Calculations on RbCe(SO₄)₂·H₂O (P2₁/c, monoclinic) with r2SCAN+U shifted to the HSE06 gap yield a refractive index at 589 nm (along b) of 1.55, a refractive index at 589 nm (at 49° from c) of 1.57 and a refractive index at 589 nm (at 20° from a) of 1.58.
Calculations on Gd₅O₄(TeO₃)₂I₃ (C2/m, monoclinic) with r2SCAN shifted to the HSE06 gap yield a refractive index at 589 nm (perpendicular to the ab plane) of 2.19, a refractive index at 589 nm (along b) of 2.25 and a refractive index at 589 nm (along a) of 2.28.
Calculations on RbLiSnCl₄ (P2₁/m, monoclinic) with r2SCAN+rVV10 shifted to the HSE06 gap yield a refractive index at 589 nm (along b) of 1.85, a refractive index at 589 nm (at 12° from a) of 1.88 and a refractive index at 589 nm (at 33° from c) of 1.90.
Calculations on hexagonal Na3Bi (P63/mmc) with r2SCAN+rVV10 shifted to the HSE06 gap yield a refractive index at 589 nm (across c) of 3.88 and a refractive index at 589 nm (along c) of 4.56.
As measured, PbAs2O6 (P-31m) has a refractive index of 2.2 (at 589 nm). Calculations on PbAs₂O₆ (P6₃/mcm, hexagonal) with r2SCAN shifted to the HSE06 gap yield a refractive index at 589 nm (across c) of 2.03 and a refractive index at 589 nm (along c) of 2.06.
With r2SCAN shifted to the HSE06 gap, we obtain for Na4SeO5 (I4) a refractive index at 589 nm (across c) of 1.75 and a refractive index at 589 nm (along c) of 1.61.
Calculations on RaErAgTe₃ (Cmcm, orthorhombic) with r2SCAN+rVV10 shifted to the HSE06 gap yield a refractive index at 589 nm (along a) of 3.13, a refractive index at 589 nm (along b) of 3.09 and a refractive index at 589 nm (along c) of 3.15.
Calculations on Cs₂Na₂B₁₀O₁₇ (C2/c, monoclinic) with r2SCAN shifted to the HSE06 gap yield a refractive index at 589 nm (at 34° from a) of 1.53, a refractive index at 589 nm (along b) of 1.57 and a refractive index at 589 nm (at 18° from c) of 1.59.
With r2SCAN+U shifted to the HSE06 gap, we obtain for NiP₂O₇ (P1̄, triclinic) a refractive index at 589 nm (at 4° from a) of 1.44, a refractive index at 589 nm (at 29° from c) of 1.83 and a refractive index at 589 nm (at 10° from b) of 1.83.
Calculations on La(OH)2I (P21/m) with r2SCAN shifted to the HSE06 gap + spin-orbit coupling yield a refractive index at 589 nm (nearly perpendicular to the bc plane) of 2.03, a refractive index at 589 nm (along b) of 2.06 and a refractive index at 589 nm (at 5° from c) of 2.10.
Calculations on Li₂Tl₂SeS₃ (C2, monoclinic) with r2SCAN shifted to the HSE06 gap yield a refractive index at 589 nm (at 8° from a) of 2.90, a refractive index at 589 nm (nearly perpendicular to the ab plane) of 2.97 and a refractive index at 589 nm (along b) of 2.99.
With r2SCAN+rVV10 shifted to the HSE06 gap, we obtain for C₈H₁₂N₆O₆ (P2₁/c, monoclinic) a refractive index at 589 nm (along a) of 0.96, a refractive index at 589 nm (along b) of 5.84 and a refractive index at 589 nm (perpendicular to the ab plane) of 7.17.
With r2SCAN shifted to the HSE06 gap, we obtain for Fr2IrF6 (I4/mmm) a refractive index at 589 nm (across c) of 1.60 and a refractive index at 589 nm (along c) of 1.57.
Calculations on Cs2RbSb2Cl9 (P-3m1) with r2SCAN+rVV10 shifted to the HSE06 gap yield a refractive index at 589 nm (across c) of 2.13 and a refractive index at 589 nm (along c) of 2.12.
With r2SCAN+rVV10 shifted to the HSE06 gap, we obtain for Cs₂CdI₂Cl₂ (I4/mmm, tetragonal) a refractive index at 589 nm (across c) of 1.86 and a refractive index at 589 nm (along c) of 1.96.
Calculations on Li₂CdI₄ (I4̄, tetragonal) with r2SCAN shifted to the HSE06 gap + spin-orbit coupling yield a refractive index at 589 nm (across c) of 2.00 and a refractive index at 589 nm (along c) of 2.01.
With r2SCAN+rVV10 shifted to the HSE06 gap, we obtain for Rb₄GeSiSe₆ (Cm, monoclinic) a refractive index at 589 nm (along b) of 2.05, a refractive index at 589 nm (at 10° from a) of 2.18 and a refractive index at 589 nm (at 24° from c) of 2.20.
Calculations on K₂PbUS₄ (P2/m, monoclinic) with r2SCAN+rVV10 shifted to the HSE06 gap yield a refractive index at 589 nm (nearly perpendicular to the ab plane) of 2.19, a refractive index at 589 nm (at 5° from a) of 2.42 and a refractive index at 589 nm (along b) of 2.46.
With r2SCAN+rVV10 shifted to the HSE06 gap, we obtain for RbNa₂LaCl₆ (R3, rhombohedral) a refractive index at 589 nm (across c) of 1.63 and a refractive index at 589 nm (along c) of 1.62.
With r2SCAN+U shifted to the HSE06 gap, we obtain for Ra₂NbVO₆ (I4/mmm, tetragonal) a refractive index at 589 nm (across c) of 2.35 and a refractive index at 589 nm (along c) of 2.32.
Calculations on AcSiBO₅ (P3₁21, trigonal) with r2SCAN shifted to the HSE06 gap yield a refractive index at 589 nm (across c) of 1.75 and a refractive index at 589 nm (along c) of 1.76.
Calculations on AuSbS₂ (P1̄, triclinic) with r2SCAN+rVV10 shifted to the HSE06 gap yield a refractive index at 589 nm (at 43° from a) of 2.97, a refractive index at 589 nm (at 40° from b) of 3.29 and a refractive index at 589 nm (at 33° from c) of 3.86.
With r2SCAN+rVV10 shifted to the HSE06 gap, we obtain for C₁₁H₁₈O₃S₂ (P2₁, monoclinic) a refractive index at 589 nm (at 19° from c) of 1.68, a refractive index at 589 nm (along b) of 1.69 and a refractive index at 589 nm (at 29° from a) of 1.71.
With r2SCAN shifted to the HSE06 gap, we obtain for Na₇BiO₆ (C2/m, monoclinic) a refractive index at 589 nm (at 14° from a) of 1.84, a refractive index at 589 nm (along b) of 1.85 and a refractive index at 589 nm (at 45° from c) of 1.86.
Calculations on lanthanum rhodium oxide (LaRhO₃) (Cmcm, orthorhombic) with r2SCAN shifted to the HSE06 gap yield a refractive index at 589 nm (along a) of 2.74, a refractive index at 589 nm (along b) of 2.50 and a refractive index at 589 nm (along c) of 2.73.
Calculations on SrBiO(AsO₄) (P1̄, triclinic) with r2SCAN shifted to the HSE06 gap yield a refractive index at 589 nm (at 31° from a) of 1.93, a refractive index at 589 nm (nearly perpendicular to the ab plane) of 1.94 and a refractive index at 589 nm (at 40° from b) of 1.98.
In the lab, VO2 (P21/c) shows a refractive index of 2.59. With r2SCAN+U shifted to the HSE06 gap, we obtain for vanadium(IV) oxide (VO₂) (C2/m, monoclinic) a refractive index at 589 nm (at 12° from a) of 2.39, a refractive index at 589 nm (along b) of 2.55 and a refractive index at 589 nm (at 32° from c) of 3.05.
With r2SCAN+rVV10 shifted to the HSE06 gap, we obtain for CaIn₂Te₄ (I4/m, tetragonal) a refractive index at 589 nm (across c) of 3.08 and a refractive index at 589 nm (along c) of 3.47.
With r2SCAN shifted to the HSE06 gap, we obtain for Dy₄B₆O₁₅ (C2/c, monoclinic) a refractive index at 589 nm (along b) of 1.82, a refractive index at 589 nm (at 17° from c) of 1.84 and a refractive index at 589 nm (at 23° from a) of 1.84.
With r2SCAN+rVV10 shifted to the HSE06 gap, we obtain for NH4NiMoSe4 (P1) a refractive index at 589 nm (at 38° from b) of 2.48, a refractive index at 589 nm (nearly perpendicular to the ab plane) of 2.50 and a refractive index at 589 nm (at 13° from a) of 2.98.
Calculations on FrAgF6 (R-3m) with r2SCAN shifted to the HSE06 gap yield a refractive index at 589 nm (across c) of 1.90 and a refractive index at 589 nm (along c) of 1.84.
Calculations on KSb4F13 (I4/m) with r2SCAN+rVV10 shifted to the HSE06 gap yield a refractive index at 589 nm (across c) of 1.69 and a refractive index at 589 nm (along c) of 1.71.